First-principles data

| Formula | Space group | Method | Conduction-band effective mass [m_e] |
|---|---|---|---|
| OPbSe<sub>2</sub>Si | P2<sub>1</sub>2<sub>1</sub>2<sub>1</sub> | r²SCAN | 0.54 |